{"compound": "RhZr2", "space_group": "I4/mcm", "method": "HSEsol", "atomic volume [Å³ per atom]": 19.4}